Computed values

B3LYP-D4/C-PCM gives the SiH2(OH)-SiH3 + CH3CO3H reaction (aqueous Si-Si oxidation, cluster model of Si) (reactants plus 3 explicit H2O, etchant conc. 1 M, multistep oxidative route) (remark: this method missed its lab check) a ΔG at 25 °C from the lower to the upper of the two points defining the ωB97M-V barrier of 74.6 kJ/mol.

B3LYP-D4/C-PCM gives the aqueous cleavage of the Si-N bond of Si(NH2)3-NH2 (a cluster model of silicon nitride) by acetic acid (3 additional explicit water molecules, 1 M etchant, associative mechanism) (remark: this method missed its lab check; ωB97M-V's Si-N barriers are far below those from measured etch rates) a ΔG at 25 °C from the lower to the upper of the two points defining the ωB97M-V barrier of 24.9 kJ/mol.

B3LYP-D4/C-PCM predicts that Si-Si bond oxidation by H2O2 in water (silicon cluster model SiF3-SiH3) (reactants plus 3 explicit H2O, etchant conc. 1 M, multistep oxidative route) (remark: this method missed its lab check) has a ΔG at 25 °C from the lower to the upper of the two points defining the ωB97M-V barrier of 44.9 kJ/mol.

B3LYP-D4/C-PCM gives the aqueous oxidation of the Ge-Si bond of GeH(SiH3)2-SiH3 (a cluster model of SiGe) by peracetic acid (3 further explicit waters, etchant at 1 mol/L, one-step oxidation) (remark: this method missed its lab check; ωB97M-V's barriers for Ge and SiGe are far above those from measured etch rates) a ΔG at 25 °C from the lower to the upper of the two points defining the ωB97M-V barrier of 103.6 kJ/mol.

B3LYP-D4/C-PCM gives the aqueous cleavage of the Si-N bond of Si(OH)3-NHSiH3 (a cluster model of silicon nitride) by HF (3 further explicit waters, etchant at 1 mol/L, associative path) (remark: this method missed its lab check; ωB97M-V's Si-N barriers are far below those from measured etch rates) a ΔG at 25 °C from the lower to the upper of the two points defining the ωB97M-V barrier of 47.9 kJ/mol.

B3LYP-D4/C-PCM gives the aqueous cleavage of the Al-O bond of Al(OH)2(H2O)-OSi(OH)3 (a cluster model of a silicate of Al) by water (microsolvated by 3 additional waters, hydrolysis in pure water) (remark: this method missed its lab check; the metal has fewer neighbors than in many solids, so may react far more easily than its film; the metal may hold too few waters; ωB97M-V's barriers on metals are below measured ones; forms with a further bridge, which can be much lower, were left out) a ΔG at 25 °C from the lower to the upper of the two points defining the ωB97M-V barrier of 51.5 kJ/mol.

B3LYP-D4/C-PCM predicts that the Si–H bond-breaking reaction of silicon with HF in aqueous media (cluster model: Si(SiH3)(OH)2–H) (3 additional explicit water molecules, 1 M etchant, associative mechanism) (remark: this method missed its lab check) has a ΔG at 25 °C from the lower to the upper of the two points defining the ωB97M-V barrier of 71.2 kJ/mol.

B3LYP-D4/C-PCM gives P–O scission by HF(aq) in PO(OH)2-OPO(OH)2 (PSG cluster model) (3 additional explicit water molecules, 1 M etchant, associative mechanism) (remark: this method missed its lab check) a ΔG at 25 °C from the lower to the upper of the two points defining the ωB97M-V barrier of 96.6 kJ/mol.